tetragonal ordered SnS$_{0.5}$Se$_{0.5}$ (No. 129) / PET-MAD-S 1.6 (machine-learned potential) / enthalpy of formation: -0.43 eV per atom
rhombohedral Hf$_{2}$ZnMgO$_{6}$ (No. 146) / SevenNet-l3i5 (machine-learned potential) / enthalpy of formation: -2.89 eV per atom
HfTiVN3 (I4mm) / r²SCAN / enthalpy of formation: -1.65 eV per atom
rhombohedral AlCu$_{2}$Ni (No. 166) / GGA-PBEsol / enthalpy of formation: -0.01 eV per atom
tetragonal Pt$_{6}$CoMn (No. 99) / vdW-DF-cx (remark: doubtful: it includes the strain energy of another functional's geometry) / enthalpy of formation: -0.17 eV per atom
Fe5Ni3 (C2) / GGA-PBEsol / enthalpy of formation: 0.02 eV per atom
trigonal ordered MoS$_{0.25}$Se$_{1.75}$ (No. 156) / PBE+D3(BJ) / enthalpy of formation: -0.72 eV per atom
trigonal Pb$_{6}$C$_{5}$Ge (No. 156) / rVV10 / enthalpy of formation: 1.28 eV per atom
trigonal ordered Ge$_{0.875}$Si$_{0.125}$ (No. 156) / MACE-MPA-0 (machine-learned potential) / enthalpy of formation: 0.01 eV per atom
cubic Ir$_{4}$GaLiO$_{8}$ (No. 216) / MACE-MPA-0 (machine-learned potential) / enthalpy of formation: -0.93 eV per atom
tetragonal Au$_{5}$Ni$_{3}$ (No. 99) / DFT-LDA (remark: doubtful: it includes the strain energy of another functional's geometry) / enthalpy of formation: 0.11 eV per atom
Sc2AsPO8 (I-4m2) / GGA-PBE / enthalpy of formation: -2.52 eV per atom
WSeTe (Pnma) / PET-OMAD-S (machine-learned potential) (remark: doubtful: it includes the strain energy of another functional's geometry) / enthalpy of formation: -0.31 eV per atom
tetragonal ordered CdSe$_{0.5}$Te$_{0.5}$ (No. 115) / PET-MAD-S 1.6 (machine-learned potential) / enthalpy of formation: -0.66 eV per atom
LaBiAl2O6 (I-42m) / GGA-PBEsol / enthalpy of formation: -2.77 eV per atom
monoclinic CrCoLi$_{2}$F$_{7}$ (No. 12) / PBE+U / enthalpy of formation: -2.85 eV per atom
cubic IrPtSi (No. 216) / WC (remark: doubtful: it includes the strain energy of another functional's geometry) / enthalpy of formation: -0.68 eV per atom
rutile SnO$_{2}$ (No. 136) / r²SCAN / enthalpy of formation: -1.87 eV per atom [measured: formation enthalpy = -138.8 kcal/mol (rutile)]
Sb2Se2Te (R-3m) / PBE+D3 / enthalpy of formation: -0.18 eV per atom
RuCoAs (P4/nmm) / GGA-PBE (remark: doubtful: it includes the strain energy of another functional's geometry) / enthalpy of formation: 0.04 eV per atom
B32 InNa / MS2 (remark: doubtful: it includes the strain energy of another functional's geometry) / enthalpy of formation: -0.16 eV per atom
TaMo (Pm-3m) / GGA-PBE / enthalpy of formation: -0.19 eV per atom
tetragonal BiAlPb$_{2}$O$_{6}$ (No. 123) / LAK / enthalpy of formation: -1.62 eV per atom
La2FeAlO6 (P4/mmm) / DFT-LDA (remark: doubtful: it includes the strain energy of another functional's geometry) / enthalpy of formation: -3.20 eV per atom